crystal & symmetry & system & theory & remark & result \\
\hline
CuCoNiO4 & Imma & neutral Co vacancy, 28-atom cell, from the pure elements & PBEsol & doubtful & formation energy 3.95 eV \\
Nb4O5 & P42/nmc & N substituting for O (site 1 of 2), 5% N & r2SCAN & - & lattice constant a 6.656 Å; lattice constant c 4.807 Å; mean distance from the doped site to its 4 nearest neighbours 2.133 Å; change in volume per atom -0.231 % \\